rev-vdW-DF2 gives solid Gd(bipy)(S2CNEt2)3 (molecular crystal, space group P21/c, 4 formula units per primitive cell) a mean distance between bonded gadolinium and sulfur atoms of 2.847 angstrom, a mean distance between bonded gadolinium and nitrogen atoms of 2.562 angstrom, a shortest intermolecular S···H distance of 2.65 angstrom, a shortest intermolecular C···H distance of 2.66 angstrom and a shortest nonbonded H...H distance between molecules of 2.14 angstrom.